First-principles data

trigonal Sn$_2$MnBa$_3$O$_9$ (P$\bar{3}$m1) by r2SCAN+U → magnetic moment 0.00 μB per atom
orthorhombic BiAsS$_3$ (Pnma) by r2SCAN+rVV10 → band gap pressure coefficient -82.0 meV/GPa, calculated dE_g/d ln V 1.98 eV, calculated derivative of the smallest direct gap with respect to ln V 1.26 eV, inverse volume compressibility 24.1 GPa
trigonal Ta$_4$Ba$_5$O$_{15}$ (P$\bar{3}$m1) by r2SCAN → rigidity modulus 67.2 GPa, tensile modulus 171 GPa, Poisson's ratio σ 0.28, density ρ 7.94 g/cc, inverse volume compressibility 126 GPa, universal anisotropy index A^U 0.48
Na2HgF4 (I41/amd) by r2SCAN → average partial charge on sodium by Bader partitioning 0.90 e, average partial charge on mercury by Bader partitioning 1.31 e, average partial charge on fluorine by Bader partitioning -0.78 e